Calculations on the ligand transfer O* + PCl3 → O-PCl2* + Cl*, which hands Cl to a top Sn atom (originally bonded to 5 O) on clean rutile SnO<sub>2</sub>(110) surface (lateral cell area of 1.29 nm²) with r2SCAN+rVV10 (remark: sensitive to the slab's thickness) yield a Bader charge of the reacting Sn atom at the transition state of 2.54 e, a Bader charge of the reacting O atom at the transition state of -1.21 e, a Bader charge of the reacting P atom at the transition state of 1.48 e and a Bader charge of the reacting Cl atom at the transition state of -0.47 e.